Simulation summary

We ran r2SCAN on Y2AgIn (Fm-3m) and found that its 450 nm reflectance is 46 %, its 550 nm reflectance is 46 %, its 633 nm reflectance is 49 % and its 650 nm reflectance is 51 %. When RhPt2Au (R-3m) is calculated with r2SCAN, the 450 nm reflectance is 65 %, the 550 nm reflectance is 70 %, the 633 nm reflectance is 73 % and the 650 nm reflectance is 73 %. When Mg3Ag3Au2 (Pmmm) is calculated with r2SCAN, the 450 nm reflectance is 73 %, the 550 nm reflectance is 88 %, the 633 nm reflectance is 88 % and the 650 nm reflectance is 88 %. We ran r2SCAN on VMoP2 (Imm2) and found that its 450 nm reflectance is 44 %, its 550 nm reflectance is 53 %, its 633 nm reflectance is 52 % and its 650 nm reflectance is 52 %. When NbMoB2 (Pmc21) is calculated with r2SCAN, the 450 nm reflectance is 49 %, the 550 nm reflectance is 51 %, the 633 nm reflectance is 51 % and the 650 nm reflectance is 51 %. We ran r2SCAN on Sr2CaAl2Ge2 (Immm) and found that its 450 nm reflectance is 46 %, its 550 nm reflectance is 46 %, its 633 nm reflectance is 44 % and its 650 nm reflectance is 43 %. When Ti2Si2AsSe (P4mm) is calculated with r2SCAN, the 450 nm reflectance is 52 %, the 550 nm reflectance is 51 %, the 633 nm reflectance is 49 % and the 650 nm reflectance is 49 %. We ran r2SCAN on BaSrAuGe3 (Fmmm) and found that its 450 nm reflectance is 40 %, its 550 nm reflectance is 45 %, its 633 nm reflectance is 45 % and its 650 nm reflectance is 44 %. When BaCaIn2Sn2 (P-3m1) is calculated with r2SCAN, the 450 nm reflectance is 46 %, the 550 nm reflectance is 42 %, the 633 nm reflectance is 41 % and the 650 nm reflectance is 40 %. When platinum (Pt) (I4/mmm) is calculated with r2SCAN, the 450 nm reflectance is 69 %, the 550 nm reflectance is 74 %, the 633 nm reflectance is 75 % and the 650 nm reflectance is 76 %. When NdCr2Si2 (I4/mmm) is calculated with r2SCAN, the 450 nm reflectance is 45 %, the 550 nm reflectance is 51 %, the 633 nm reflectance is 51 % and the 650 nm reflectance is 49 %. When Heusler Ru2TaAl (Fm-3m) is calculated with r2SCAN, the 450 nm reflectance is 53 %, the 550 nm reflectance is 51 %, the 633 nm reflectance is 51 % and the 650 nm reflectance is 51 %. We ran r2SCAN on Ba3Pd4Zn2 (C2/m) and found that its 450 nm reflectance is 42 %, its 550 nm reflectance is 45 %, its 633 nm reflectance is 46 % and its 650 nm reflectance is 46 %. When BaCu3Ga2 (C2/m) is calculated with r2SCAN, the 450 nm reflectance is 50 %, the 550 nm reflectance is 56 %, the 633 nm reflectance is 61 % and the 650 nm reflectance is 62 %. We ran r2SCAN on Sc3Hf5As8 (R-3m) and found that its 450 nm reflectance is 38 %, its 550 nm reflectance is 35 %, its 633 nm reflectance is 33 % and its 650 nm reflectance is 33 %. When CaLaS2 (P4/mmm) is calculated with r2SCAN, the 450 nm reflectance is 7 %, the 550 nm reflectance is 11 %, the 633 nm reflectance is 9 % and the 650 nm reflectance is 9 %. When D019 YMg3 (P63/mmc) is calculated with r2SCAN, the 450 nm reflectance is 55 %, the 550 nm reflectance is 64 %, the 633 nm reflectance is 67 % and the 650 nm reflectance is 66 %. When TlCu6S4 (I4/mmm) is calculated with r2SCAN, the 450 nm reflectance is 26 %, the 550 nm reflectance is 28 %, the 633 nm reflectance is 30 % and the 650 nm reflectance is 30 %. We ran r2SCAN on Yb2Cd(BO3)2 (C2/m) and found that its 450 nm reflectance is 11 %, its 550 nm reflectance is 8 %, its 633 nm reflectance is 8 % and its 650 nm reflectance is 8 %. When Au4InGaSn2 (Imma) is calculated with r2SCAN, the 450 nm reflectance is 85 %, the 550 nm reflectance is 83 %, the 633 nm reflectance is 81 % and the 650 nm reflectance is 80 %. We ran r2SCAN+rVV10 on Cm2SiI2 (P-3m1) and found that its 450 nm reflectance is 21 %, its 550 nm reflectance is 25 %, its 633 nm reflectance is 21 % and its 650 nm reflectance is 22 %. We ran r2SCAN on La2YCu2Al7 (R-3m) and found that its 450 nm reflectance is 63 %, its 550 nm reflectance is 63 %, its 633 nm reflectance is 63 % and its 650 nm reflectance is 63 %. We ran r2SCAN+rVV10 on Y4InS2 (Cmcm) and found that its 450 nm reflectance is 39 %, its 550 nm reflectance is 46 %, its 633 nm reflectance is 44 % and its 650 nm reflectance is 44 %. When AuAs2Te (P2/m) is calculated with r2SCAN, the 450 nm reflectance is 75 %, the 550 nm reflectance is 76 %, the 633 nm reflectance is 79 % and the 650 nm reflectance is 79 %.